## Cr dissolved interstitially in a-SiCN:H with 39% H, charge state 0, ground-state site in each structural model, averaged over models
r2SCAN meta-GGA results
remark: this method missed its lab check; the glass is a bond-switching model
first-neighbour distance of the Cr atom: 1.90 Å

## neutral Sc–N bond hydrolysis in ScF₂(H₂O)–NHSc(OH)₂(H₂O) (ScN cluster model) in water, hydrolyzed in pure water, 3 more waters included explicitly
PBE0-D3(BJ)/SMD//B3LYP-D4 results
remark: this method missed its lab check; the change with temperature is unreliable; the metal has fewer neighbors than in many solids, so may react far more easily than its film; the metal may hold too few waters; ωB97M-V's barriers on metals are below measured ones; forms with a further bridge, which can be much lower, were left out
log10 of the reaction rate per bond in 1/s from the Eyring equation for pure water at 80 °C: 6.0
log10 of the reaction rate per bond in 1/s from the Eyring equation for pure water at 160 °C: 7.4

## single Ir impurity atom in H-free SiOC glass with 9% C, charge state 0, ground-state site in each structural model, averaged over models
r2SCAN meta-GGA results
remark: not checked against measurements; the glass is a bond-switching model; the glass settled further in some cells
formation energy in the Ir-rich limit (bulk Ir reference): 3.66 eV
solution energy with a gas-phase Ir atom as reference: -3.44 eV

## *Al(C₂H₅)Cl₂ → *AlCl₂ + *C₂H₅ on the Al-terminated (10-11) facet of Ni₂Al₃
rev-vdW-DF2 results
aluminum-carbon distance in the activated complex (bond being broken): 2.54 Å
magnitude of the imaginary vibrational wavenumber at the saddle point, slab kept rigid: 56 cm-1
q_ads(TS), net Bader charge: -1.44 e
zero-point energy contribution to the forward activation barrier: -0.04 eV